An O atom (bonded to 2 In, 1 Ga and 1 Zn; 3.00 Å from the defect) at an O vacancy holding two H (charge 0; as two H on metals; the missing O was bonded to 1 Ga and 3 Zn; nearest metals Zn at 1.7 Å, Zn at 1.9 Å, Zn at 1.9 Å, Ga at 2.4 Å and In at 3.5 Å) in a-In–Ga–Zn–O with cation ratio In:Ga:Zn = 1:2:1 was studied in DFT-r2SCAN (remark: not checked against measurements; a learned potential made the glass; includes a lasting rearrangement of the glass; with the core hole its sign may differ), where its initial-state O 1s binding-energy shift (relative to its element's mean in the defect-free film) equals 0.22 eV and its initial-state O 1s binding-energy shift (relative to the same atom without the defect) equals -0.08 eV.
Within DFT-r2SCAN, regular O atom near the a-HfO2/a-In2O3 interface (0.5 Å into the amorphous In2O3 from interface 2, total charge +1, reaction: O-H → H on another O, sought towards the channel's middle) (remark: one path at one site in one model; not checked against measurements) is found to have a forward barrier of 0.39 eV.
Within r²SCAN+rVV10 on rescaled rev-vdW-DF2 geometries, a single Si-for-Al substitution in the surface plane of IrAl(110) with mixed Al/Ir termination (remark: the same calculation in rev-vdW-DF2 missed its lab check on pure metals) is found to have a substitution energy (Si taken from solid Si, Al returned to solid Al) of 0.42 eV and a segregation energy (from the like site 4.4 Å deep, negative if this site is favored) of -0.66 eV.
A surface N atom (bonded to 2 H and 2 Si; donating 2 H bonds to N; 1.4 Å below the adsorbate-free surface's top heavy atom) beside the adsorbed product of the step N-MoF5* + NH3 → N-MoF4(NH2)* + HF (earlier: MoF6 binds at N-H and loses F as HF) on (0001) surface of β-Si3N4 with NH2 and NH coverages of 6.0 and 6.0 nm⁻² (adsorbate coverage of 0.67 per nm²) was studied in r²SCAN ΔSCF on r²SCAN+rVV10 geometries (remark: its lab check passed, but had no case like this; the product may have lower forms), where its core-level N 1s binding energy (from the vacuum level of the adsorbate-free surface, calibrated to one measured line) equals 403.17 eV, its core-level N 1s binding-energy shift (relative to the substrate's own line) equals 2.75 eV, its initial-state part of the N 1s shift (relative to the substrate's own line) equals 2.22 eV and its final-state (screening) part of the N 1s shift (relative to the substrate's own line) equals 0.53 eV.
Within B2GP-PLYP-D3(BJ)//ωB97X-D3(BJ), the gas-phase ion-pair formation e⁻ + SnF4(NHMe2) → SnF3(NHMe2)⁺ + F⁻ + e⁻ (remark: not checked against measurements) is found to have a thermochemical threshold energy at 0 K of 8.75 eV.
Within harmonic transition-state theory on rev-vdW-DF2, the reaction AlHI* → AlH* + I* on Cu(111) (remark: this method missed its lab check on barriers) is found to have a log10 of the backward rate constant in s⁻¹ (300 °C, per site at unit coverages) of 11.8.
Within DFT-r2SCAN, Bi-doped Σ7 (321)[-111] symmetric tilt grain boundary in fcc Au (substitutional at an Au site 1.4 Å from the GB plane, one solute per 0.95 nm²) (remark: this method missed its lab check) is found to have a segregation energy from a substitutional site in bulk Au (negative if bound) of -0.61 eV.
Within ωB97M-V//ωB97X-D3(BJ), the gas-phase electron-impact dissociative ionization e + Ir(CO)4 → Ir(CO)3⁺ + CO + 2e (remark: not checked against measurements; far from the other functionals) is found to have a thermochemical threshold energy at 0 K of 8.86 eV.